one argon atom on suspended defect-free monolayer 1H-MoS2, in its physisorption well | HSE06-D3(BJ) on r2SCAN+rVV10 geometries | calculated zone-center energy gap in a periodic sheet of 81 atoms: 2.17 eV
a-SiO2 (4.1 OH/nm²), reaction O-[C5H13O2Si]* + MoF6 → O-MoF5* + [C5H13O2Si]F at a full inhibitor layer of trimethoxy(propyl)silane (bound by Si(nPr)(OMe)3 + H* → SiC5H13O2* + CH4O; 2.8 per nm²), 1.45 nm² cell | HSE06-D3(BJ)//r2SCAN+rVV10 (remark: not checked against measurements; an unconfirmed saddle; one patch of a glass that a learned potential made; the slab has a lower form) | apparent barrier (transition state vs. separated reactants): 1.35 eV | Ea from the adsorbed state: 1.62 eV
pseudomorphic Fe on bare MgO(100), 2 monolayers | r2SCAN+rVV10 | work function: 3.59 eV | minimum first-layer–substrate O distance: 2.08 Å | Bader charge q per atom, first atomic layer: -0.01 e | magnitude of the Hirshfeld spin population N↑ − N↓ per atom in the top layer: 3.01 μ_B | top-layer εd relative to EF: -1.21 eV
gas-phase reaction CH2ICHO → CH2CO + HI | transition-state theory on CCSD(T)//ωB97M-V with Lindemann falloff (remark: the same calculation in ωB97M-V missed its lab check on main-group rates) | base-10 logarithm of the reaction rate constant in s⁻¹ at 300 °C in N2 at 100 Pa: -6.2
amorphous multicomponent oxide with In, Ga and Zn cations in a mole ratio of 1:1:4, Zn atom (bonded to 4 O; 2.64 Å from the defect) at interstitial H (charge +1; as a hydroxyl; nearest metals Zn at 2.3 Å, Zn at 2.4 Å, Zn at 2.4 Å, In at 2.5 Å and Zn at 2.6 Å) | HSE06 on r2SCAN geometries (remark: such values missed their lab check; a learned potential made the glass; includes a lasting rearrangement of the glass) | ⁶⁷Zn quadrupolar coupling constant C_Q: 27.9 MHz
substitutional N on the O site in amorphous Ga-Zn-O (Ga:Zn = 5:1), at an O site originally bonded to Ga at 1.85 Å, Ga at 1.85 Å, Ga at 1.89 Å | hybrid DFT (HSE06) (remark: a learned potential made the glass; not checked against measurements, and a related check on crystals missed; the RPA puts such levels lower in energy; one site in one model) | (−1/+1) thermodynamic transition level below the conduction band edge: 1.23 eV
monoclinic HfO2(001) between TaN(001) electrodes, mean line of the regular Ta atoms inside the electrode in a stack | r2SCAN ΔSCF (remark: one small model of the interface; the stack has a lower, rebuilt form) | Ta 4f binding energy relative to gas-phase TaF5 (solid referenced to the Fermi level, gas to the vacuum level): -11.95 eV
Ba1 Ni2 Si2 (Cmcm, no. 63), r2SCAN structure, axes b < a < c | hybrid DFT (HSE06) | vF (Fermi-surface average): 6.29 ×10⁵ m/s